First-principles data

At the PBEsol at r2SCAN's lattice level, an O-for-P substitution paired with the H interstitial (O_P–Hᵢ) in zinc blende gallium phosphide (charge 0, C3v symmetry) (remark: the cell may be too small) shows a defect bond length d_H-Ga from a single-k-point calculation in the 64-site supercell of 1.549 Å and a defect bond length d_O-H from a single-k-point calculation in the 64-site supercell of 1.921 Å.